[LAK ΔSCF on r2SCAN geometries] non-crystalline InGaZnO₄, O atom (of a hydroxyl; neighbours Zn at 2.00 Å (which has 4 O), Zn at 2.03 Å (4 O), Zn at 2.04 Å (4 O); H at 0.978 Å; 0.98 Å from the defect) at interstitial H (charge +1; as a hydroxyl; nearest metals Zn at 2.3 Å, Zn at 2.6 Å, Zn at 2.6 Å, Zn at 2.7 Å and Ga at 2.8 Å) (remark: a learned potential made the glass; without the cell's charged background, about 0.2 eV higher per unit of positive charge): core-level O 1s binding-energy shift (relative to its element's mean in the defect-free film) = 1.04 eV